Simulation summary

Compound, Symmetry, Theory, VB1–VB2 splitting in the spin channel of the VBM [eV]
NbSeS, "R3m, #160", r2SCAN+rVV10, 0.14